Formula & System & Theory & Remark & Result \\
\hline
tetragonal (P42/nmc) ZrO2 with Gd on 6.25% of the cation sites and Nb on 6.25% of the cation sites & stress-free, one quasi-random Zr28Gd2Nb2O64 cell & DFT (PBEsol) & the same calculation in r2SCAN+rVV10 missed its lab check & direction-averaged clamped-strain static permittivity 46.9; lowest principal low-frequency permittivity at constant strain, electronic plus ionic 22.6; second-largest principal static permittivity at constant strain 52.5; largest eigenvalue of the static dielectric tensor at fixed strain 65.4 \\
InGaZnO4 in the amorphous phase & Ga atom (bonded to 4 O; 3.65 Å from the defect) at an O vacancy (charge +2; the missing O was bonded to 2 In and 1 Zn; nearest metals Zn at 2.0 Å, In at 2.1 Å, In at 2.3 Å, Zn at 2.7 Å and Zn at 3.1 Å) & DFT (r2SCAN) & not checked against measurements; a learned potential made the glass; without the cell's charged background, about 0.2 eV higher per unit of positive charge; with the core hole its sign may differ & Ga 1s binding energy shift without final-state effects, relative to the Ga average in the defect-free film 0.25 eV; defect-induced initial-state shift in the Ga 1s binding energy of the same atom 0.10 eV \\
[CrO2(OH)2](aq) & tetrahedral geometry, singlet state & ωB97M-V/SMD//B3LYP-D4 with no outer waters & - & HOMO energy level (E_HOMO) -11.631 eV; lowest unoccupied molecular orbital (LUMO) energy (state may be diffuse) -1.457 eV; implicit-solvent free energy of solvation -52.8 kJ mol⁻¹; magnitude of the dipole moment 4.90 D \\
gas-phase reaction BMe2(NEt2) → BMe2(NHEt) + C2H4 & - & ωB97M-V//PBE0-D3(BJ) & not checked against measurements & enthalpy of activation at 298 K (one step) 341.8 kJ mol⁻¹; single-step Gibbs free energy barrier at 298 K and 1 bar 342 kJ mol⁻¹; single-step Gibbs free energy barrier at 500 K and 1 bar 341 kJ mol⁻¹; single-step Gibbs free energy barrier at 700 K and 1 bar 339 kJ mol⁻¹ \\